* cubic HfRu2Ge(110) surface (Fm-3m, #225), 4.4 Å thick layer: SevenNet-0 (machine-learned potential) E_surf 1.55 J/m2
* FePd3Cu (Cmcm), (100) surface, 5.8 Å film: r²SCAN+rVV10 E_surf 2.14 J/m2
* cubic RuAl12(001) surface (Im-3, #204), 7.5 Å thick layer: r²SCAN E_surf 1.16 J/m2
* hexagonal HfOsAs(10-10) surface (P-62m, #189), 22.5 Å thick layer: r²SCAN E_surf 2.04 J/m2
* trigonal RhCo3Ni2(11-20) surface (P3m1, #156), 3.8 Å thick layer: r²SCAN E_surf 2.41 J/m2
* orthorhombic Sr2CaP4(010) surface (Fdd2, #43), 8.6 Å thick layer: r²SCAN E_surf 0.57 J/m2
* orthorhombic BeHgZnTe3(010) surface (Imm2, #44), 6.4 Å thick layer: MS1 (remark: doubtful: it includes the strain energy of another functional's geometry) E_surf 0.26 J/m2
* hexagonal MgCuP(11-20) surface (P63mc, #186), 5.9 Å thick layer: r²SCAN+rVV10 (remark: doubtful: the cells may differ in a second way, such as a distortion that only some of them made, so their differences needn't come from the stated change) E_surf 1.07 J/m2
* orthorhombic BaAg2VS4(010) surface (I222, #23), 3.5 Å thick layer: HSE (remark: doubtful: it includes the strain energy of another functional's geometry) E_surf 0.18 J/m2
* LaPdZnGa2 (I-4m2), (100) surface, 4.3 Å film: HSE (remark: doubtful: it includes the strain energy of another functional's geometry) E_surf 1.18 J/m2
* TaOsSb (F-43m), (110) surface, 13.1 Å film: GGA-PBEsol E_surf 2.19 J/m2
* tetragonal TaRh2Zn(100) surface (I4/mmm, #139), 4.1 Å thick layer: r²SCAN E_surf 2.34 J/m2
* tetragonal Ba2SrMg(110) surface (P4/mmm, #123), 18.3 Å thick layer: SevenNet-0 (machine-learned potential) E_surf 0.14 J/m2
* Sc5Bi4Se (I4/mmm), (001) surface, 14.6 Å film: optPBE-vdW (remark: doubtful: it includes the strain energy of another functional's geometry) E_surf 0.60 J/m2
* monoclinic Fe2Nb2O7(110) surface (C2/m, #12), 10.0 Å thick layer: PBEsol+U (remark: doubtful: it includes the strain energy of another functional's geometry) E_surf -0.07 J/m2
* monoclinic ordered Cd0.6Zn0.4Te(010) surface (Cm, #8), 6.7 Å thick layer: GGA-PBEsol E_surf 0.30 J/m2
* trigonal ZrNbAlC(10-10) surface (P-3m1, #164), 8.3 Å thick layer: GGA-PBEsol E_surf 2.63 J/m2
* monoclinic PtNiCu2Al6(010) surface (Cm, #8), 6.2 Å thick layer: DFT-LDA (remark: doubtful: it includes the strain energy of another functional's geometry) E_surf 1.72 J/m2
* rhombohedral VMo6(0001) surface (R-3m, #166), 18.8 Å thick layer: HSE (remark: doubtful: it includes the strain energy of another functional's geometry) E_surf 3.33 J/m2
* hexagonal FrZnAs(11-20) surface (P-6m2, #187), 10.6 Å thick layer: GGA-PBEsol E_surf 0.33 J/m2
* La2Sb (Pnma), (001) surface, 15.7 Å film: HSE12 (remark: doubtful: it includes the strain energy of another functional's geometry) E_surf 0.84 J/m2
* orthorhombic In4GaTe4Se(100) surface (Imm2, #44), 8.5 Å thick layer: GGA-PBEsol E_surf 0.35 J/m2
* orthorhombic InTaO4 (indium tantalate) (Cmmm, #65), (100)-oriented surface, 16.9 Å thick layer: GGA-PBEsol E_surf 2.18 J/m2
* CrCoP (Pnma), (001) surface, 13.1 Å film: r²SCAN (remark: doubtful) E_surf 2.08 J/m2